crystal & symmetry & system & functional & remark & result \\
\hline
TaNiB$_{2}$ & Pnma & Te at infinite dilution & r2SCAN meta-GGA & it replaces Ta; with a chemical potential of -1.97 eV for the replaced atom & heat of solution from its element 5.67 eV \\
BaSe2 & C2/c & N on Se's site & r²SCAN+rVV10 with HSE06 band edges & - & transition level above valence band (+1/0) 0.66 eV; transition level below conduction band (+1/0) 0.98 eV; transition level above valence band (0/-1) 1.14 eV; transition level below conduction band (0/-1) 0.50 eV \\